Cu₃Sn, (0001) surface slab, thickness of about 8 Å, with substitution of the outermost Sn by In
functional: AM05
E_vac − E_F: 4.45 eV

FeSi₂, (110) surface slab, ≈8-Å-thick layer
functional: WC
E_vac − E_F: 4.83 eV

(010) YAu₆Al surface (#12), t_film = 4.3 Å
functional: DFT-PBEsol
E_vac − E_F: 4.72 eV

Mg₃RhAg₂, (101) surface slab, thickness ≈ 9 Å, indices referred to the ordered cell
functional: DFT-HSE06
E_vac − E_F: 3.80 eV

PdAgSn₂, (112̄0) surface slab, thickness of about 10 Å, with substitution of the outermost Sn by Ga
functional: DFT-r2SCAN
E_vac − E_F: 4.23 eV

(101̄0) Co₂Ga₂Ge surface (#164), t_film = 13.7 Å
functional: HISS+SOC
remark: doubtful: the cells may be in different spin or electronic states, so their differences needn't come from the stated change
E_vac − E_F: 4.69 eV

SrCu3Ge2 (C2/m), (110) surface, 3.9 Å film
functional: DFT-r2SCAN
E_vac − E_F: 3.37 eV

(311) VCo₃ surface (#221), t_film = 6.3 Å
functional: DFT-r2SCAN
remark: doubtful
E_vac − E_F: 4.33 eV